Computed values

## K2PtBr4 in P4/mmm, +2% biaxial strain in the (001) plane, other dimensions held
r²SCAN results
avg. NN distance rNN: 2.740 Å
shortest K nearest-neighbour distance: 3.446 Å
longest K bond length in the first coordination shell: 3.446 Å